4H-SiC in P63mc, Al on Si's site next to Cl on C's site, 4H polytype, charge +1, spin 1/2, on the hexagonal site of C and the hexagonal site of Si, about Cs symmetry, nucleus: Cl with 3 Si at 2.24 to 2.48 Å and 1 Al at 2.30 Å, part of the defect, 2.48 Å from the atom with the most spin by HSE06 hybrid DFT => quadrupole coupling eQVzz/h of ³⁵Cl 12.5 MHz, field-gradient asymmetry η 0.86, net spin on the atom (in its Voronoi cell) 0.021 electrons, net s spin on the atom (in its PAW sphere) 0.007 electrons, net p spin on the atom (in its PAW sphere) 0.005 electrons, net d spin on the atom (in its PAW sphere) 0.003 electrons
alpha-aluminum oxide in R-3c, #167, pair made of chlorine at the oxygen position and magnesium at the aluminum position (ClO–MgAl), charge +1, spin 1/2, about C1 symmetry, nucleus: Cl with 3 Al at 2.13 to 2.26 Å and 1 Mg at 2.32 Å, part of the defect, 2.75 Å from the atom with the most spin by PBEsol on HSE06 geometries (remark: this charge is never the stable one) => quadrupole coupling eQVzz/h of ³⁵Cl 14.6 MHz, net spin on the atom (in its Voronoi cell) 0.008 electrons